Calculated properties

Formula & Space group & Functional & Formation energy [eV/atom] \\
\hline
PtSnS4 & R-3m & r²SCAN+rVV10 & -0.47 \\
AgBiCaTe₃ & R3m & r²SCAN+rVV10 & -0.73 \\
Be₃Pd₂Si & P6₃/mmc & r2SCAN & -0.37 \\
Bi₆HfTe₂ & P3̄m1 & r²SCAN+rVV10 & -0.27 \\
Mg₅PdYb & Cmcm & PBEsol & -0.28 \\
Co₂Ni₆Zn & Immm & r2SCAN & -0.02 \\
B₂C₁₄Ca & Pm & r2SCAN & -0.09 \\
NaCa3Nb4N8 & R-3m & r2SCAN & -1.28 \\